rev-vdW-DF2 predicts that RhCl(CO)2* → Rh(CO)2* + Cl* on Rh(211) precovered with 11.2 H/nm² (1.07 nm² surface supercell) (remark: this method missed its lab check on clean surfaces' barriers; the barrier may be too high, as the path starts above the reactants' lowest state) has an activation barrier from the adsorbed reactant of 0.45 eV.
HSE06-D3(BJ)//r2SCAN+rVV10 with a ωB97M-V cluster correction predicts that the etch step (*Ge)2(*GeH)GeBr + HBr(g) → (*Ge)2GeBr2 + *GeH2 (HBr breaking the Ge-Ge dimer bond) on Ge(100)-2×1 with the dangling bond of every dimer atom saturated by one H (1.28 nm² supercell) (remark: not checked against measurements) has an adsorption energy before reaction (negative if bound) of -0.23 eV and a reaction energy (from the separated reactants to the product) of -0.09 eV.